Task: estimate the ωB97M-V/SMD//B3LYP-D4 with no outer waters result for [Zr(C6H4NO2)(OH)3(H2O)] dissolved in water (distorted octahedral, singlet, ligand bound by 1 carboxyl O and 1 ring N; ligand, in any protonation state: picolinate).
Answer: Wiberg bond order of the Zr–O(carboxyl) bond 0.46, Wiberg bond order between zirconium and the coordinated ring nitrogen 0.30, smallest Zr–O(hydroxide) Wiberg bond index (WBI) 0.86, max Wiberg BO for Zr–hydroxo bonds 0.89 and Zr–O(water) Wiberg bond order 0.26